Computed values

* tetragonal Cr2CuO4 in I41/amd: r2SCAN+U calculated Eg 0.13 eV
* tetragonal Pt2SrNaH6 in P4/mmm: r²SCAN electrical resistivity at 300 K 11.2 uOhm cm